Computed values

| Crystal | Space group | Theory | Volume-specific absorption cross-section σ_abs/V of a small sphere in H₂O (400–700 nm) [μm²/μm³] | Volume-specific absorption cross-section σ_abs/V of a small sphere in H₂O (700–1350 nm) [μm²/μm³] |
|---|---|---|---|---|
| RuTiSr₂O₆ | P4/mmm | r2SCAN | 5.6 | 10 |
| PtPd₂LaP | P4/nmm | r2SCAN | 17 | 6.4 |
| PtCoFe₆ | R3̄m | r2SCAN | 16 | 4.7 |
| Ca3Cu2Zn2Si4 | Immm | r2SCAN | 16 | 10 |
| Ru₅Zr₂ScSi₂ | P4/mbm | r2SCAN | 10 | 3.3 |
| InIrSc₂ | P4/mmm | r2SCAN | 16 | 4.9 |
| ZrCoGa5 | P4/mmm | r2SCAN | 11 | 5.6 |
| La₆SiAs₂Se₃ | C2/m | r2SCAN+rVV10 | 11 | 13 |